A Mo atom (in MoO2; bonded to 2 O, and to 2 Ge of the surface) of the adsorbed product of the step MoO2Cl* → MoO2* + Cl* (earlier: MoO2Cl2 dissociates at its bond to Cl) on bare Ge(100), with buckled dimers (p(2×2)) (coverage 0.78 per nm²) was studied in r2SCAN ΔSCF on r2SCAN+rVV10 geometries (remark: not checked against measurements; the product may have lower forms; less sure for a transition metal in a compound), where its initial-state Mo 3d5/2 binding-energy shift vs. Mo bound to 2 O and 2 Cl in MoO<sub>2</sub>Cl<sub>2</sub>(g) equals -2.68 eV.
A Mo atom (bonded to 2 O and 2 Cl, and to As of the surface) of intact adsorbed MoO2Cl2 on bare, unpassivated (110) In<sub>0.5</sub>Ga<sub>0.5</sub>As (coverage 0.69 × 10¹⁴ cm⁻²) was studied in r2SCAN ΔSCF on r2SCAN+rVV10 geometries (remark: not checked against measurements; the alloy is an ordered stand-in; less sure for a transition metal in a compound), where its initial-state Mo 3d5/2 binding-energy shift vs. Mo bound to 2 O and 2 Cl in MoO<sub>2</sub>Cl<sub>2</sub>(g) equals -0.35 eV.
Within r2SCAN ΔSCF on r2SCAN+rVV10 geometries, a Mo atom (bonded to 2 O and 2 Cl, and to O of the surface) of intact adsorbed MoO2Cl2 on AlN(0001) surface with 3/4 of the topmost Al atoms terminated by OH and the remaining 1/4 by H<sub>2</sub>O (coverage 1.00 × 10¹⁴ cm⁻²) (remark: not checked against measurements; the slab has an unscreened polarization field; the surface is metastable, as it has a lower form; less sure for a transition metal in a compound) is found to have an initial-state Mo 3d5/2 binding-energy shift vs. Mo bound to 2 O and 2 Cl in MoO<sub>2</sub>Cl<sub>2</sub>(g) of -0.25 eV.